DFT results

monoclinic hafnia, Be at the Hf position (Be$_{\mathrm{Hf}}$), spin-polarized, total moment 0 μB at charge state 0 and 1 μB at charge state -1, not the lowest-energy structure but a metastable one at charge state 0 by DD-r²SCAN (remark: it has rearranged away from the named sites; the same atoms are lower as another defect; a lower electronic state was found; one charge is never the lowest (negative U); such values missed their lab check) → relaxation energy (charge 0, from the geometry of charge -1) 2.30 eV, Huang Rhys factor (charge 0, from the geometry of charge -1) 44, effective phonon energy (charge 0, along the 0/-1 configuration coordinate) 49 meV, effective phonon energy (charge -1, along the 0/-1 configuration coordinate) 30 meV
c-silicon, N-vacancy complex (N$_{\mathrm{Si}}$–Va$_{\mathrm{Si}}$), total spin moment of 0 μB in the +1 charge state and 1 μB in the 0 charge state by DD-r²SCAN (remark: such values missed their lab check) → relaxation energy (charge +1, from the geometry of charge 0) 0.15 eV, Huang Rhys factor (charge +1, from the geometry of charge 0) 12, effective phonon energy (charge +1, along the +1/0 configuration coordinate) 12 meV, relaxation energy (charge 0, from the geometry of charge +1) 0.23 eV, Huang Rhys factor (charge 0, from the geometry of charge +1) 16, effective phonon energy (charge 0, along the +1/0 configuration coordinate) 14 meV
4H-silicon carbide, Cl at the C position (Cl$_{\mathrm{C}}$), hexagonal C site, spin moment 0 μB in charge state +3 and 1 μB in charge state +2, metastable in charge state +3 by HISS (remark: such values missed their lab check) → relaxation energy (charge +3, from the geometry of charge +2) 0.72 eV, Huang Rhys factor (charge +3, from the geometry of charge +2) 13, effective phonon energy (charge +3, along the +3/+2 configuration coordinate) 52 meV, relaxation energy (charge +2, from the geometry of charge +3) 0.45 eV, Huang Rhys factor (charge +2, from the geometry of charge +3) 7.9, effective phonon energy (charge +2, along the +3/+2 configuration coordinate) 51 meV
α-quartz silica (space group P3$_2$21, trigonal), P at the O position (P$_{\mathrm{O}}$), spin-polarized, total moment 1 μB at charge state +2 and 2 μB at charge state +1, not the lowest-energy structure but a metastable one at charge state +2 by HISS (remark: it has rearranged away from the named sites; the spin is unsure; such values missed their lab check) → relaxation energy (charge +2, from the geometry of charge +1) 2.64 eV, relaxation energy (charge +1, from the geometry of charge +2) 3.09 eV
β-silicon nitride, C interstitial (C$_{\mathrm{i}}$), total spin moment of 0 μB in the +2 charge state and 1 μB in the +1 charge state by DFT-r2SCAN (remark: such values missed their lab check) → relaxation energy (charge +2, from the geometry of charge +1) 0.87 eV, Huang Rhys factor (charge +2, from the geometry of charge +1) 19, effective phonon energy (charge +2, along the +2/+1 configuration coordinate) 39 meV, relaxation energy (charge +1, from the geometry of charge +2) 1.48 eV, Huang Rhys factor (charge +1, from the geometry of charge +2) 29, effective phonon energy (charge +1, along the +2/+1 configuration coordinate) 47 meV
monoclinic IGZO (space group P2/m, monoclinic), Pt at the Ga position (Pt$_{\mathrm{Ga}}$), no cation disorder, net spin moment per supercell 1 μB in charge state 0 and 0 μB in charge state -1 by HISS (remark: such values missed their lab check) → relaxation energy (charge 0, from the geometry of charge -1) 1.36 eV, Huang Rhys factor (charge 0, from the geometry of charge -1) 37, effective phonon energy (charge 0, along the 0/-1 configuration coordinate) 34 meV, relaxation energy (charge -1, from the geometry of charge 0) 1.32 eV, Huang Rhys factor (charge -1, from the geometry of charge 0) 49, effective phonon energy (charge -1, along the 0/-1 configuration coordinate) 23 meV
wurtzite GaN (space group P63mc), Ga on N's site, net spin 0 μB at charge +4 and 1 μB at charge +3 by HISS (remark: one charge is never the lowest (negative U); an unsure charge correction; such values missed their lab check) → relaxation energy (charge +4, from the geometry of charge +3) 0.73 eV, Huang Rhys factor (charge +4, from the geometry of charge +3) 23, effective phonon energy (charge +4, along the +4/+3 configuration coordinate) 28 meV, relaxation energy (charge +3, from the geometry of charge +4) 0.78 eV, Huang Rhys factor (charge +3, from the geometry of charge +4) 22, effective phonon energy (charge +3, along the +4/+3 configuration coordinate) 31 meV